wurtzite InAs in P6$_3$mc, Al-for-In substitution, 1 out of 18
functional: r²SCAN
substitution energy: -0.40 eV

trigonal CoNi$_3$Cu$_2$ intermetallic in P3m1, (11$\bar{2}$0)-oriented surface, slab thickness = 7.4 Å
functional: PBEsol
density of states within about 0.2 eV of the Fermi level: 1.087 states/eV per atom
spin polarisation near the Fermi level: -64.32 %
largest spin moment on one atom: 1.940 μB

monoclinic BaSbAs$_2$ in C2/m
functional: mBEEF
density of states within about 0.4 eV of the Fermi level: 0.066 states/eV per atom

WRuCu2 in P4/mmm
functional: PBEsol
volume: 13.0 Å³ per atom

cubic EuHg intermetallic in Pm$\bar{3}$m, (110)-oriented surface, slab thickness = 10.7 Å
functional: r²SCAN
remark: doubtful
density of states within about 0.2 eV of the Fermi level: 1.029 states/eV per atom

monoclinic ordered Hf$_{0.6}$Ti$_{0.4}$S$_{0.4}$Se$_{1.6}$ in C2/m, 2D sheet, number of layers: 1
functional: r2SCAN+D3(BJ)
ionization potential: 5.75 eV

tetragonal scandium zirconium sulfide (ScZrS) in P4/nmm, (100)-oriented surface, slab thickness = 9.0 Å
functional: SG4
remark: doubtful: it includes the strain energy of another functional's geometry
surface energy: 1.51 J/m²

rhombohedral actinium gallium fluoride (AcGaF$_6$) in R$\bar{3}$m
functional: PET-MAD-S 1.6 (machine-learned potential)
bulk modulus: 106 GPa